DFT results

GaPbIO6(11-20) surface (P312), thickness t = 7.8 Å; optPBE-vdW; electron affinity 5.22 eV
ordered PbS0.2Se0.4Te0.4(010) surface (I4mm), thickness t = 9.3 Å; HSE06; electron affinity 3.56 eV
ordered Hg0.25Zn0.75Te(010) surface (Cm), thickness t = 6.5 Å; r2SCAN; electron affinity 3.65 eV
SrAu2SnS4(010) surface (I222), thickness t = 19.0 Å; r2SCAN; electron affinity 4.08 eV
YClBr2 (C2/m), sheet, 1 monolayer; HSE06+D3(BJ); electron affinity 3.01 eV
half-Heusler TiRhSb (F-43m), (110) surface, 6.4 Å film; HSE06; electron affinity 3.95 eV
ordered Mg0.25Zn0.75Se0.25Te0.75(010) surface (Cm), thickness t = 8.5 Å; BEEF-vdW; electron affinity 3.74 eV
B2NP(100) surface (Pmn21), thickness t = 12.9 Å; HSE06; electron affinity 3.56 eV
ordered AgTe0.5SSe0.5(010) surface (Cmc21), thickness t = 4.2 Å; MS1; electron affinity 3.76 eV
ordered Mg0.2Cd0.8O(001) surface (I4/m), thickness t = 4.6 Å; PBEsol; electron affinity 4.53 eV
hexagonal LaH3O3(0001) surface, thickness t = 7.6 Å; r2SCAN; electron affinity 1.05 eV
Sc4C2SSe (P-6m2), (11-20) surface, 6.9 Å film; HSE06; electron affinity 2.89 eV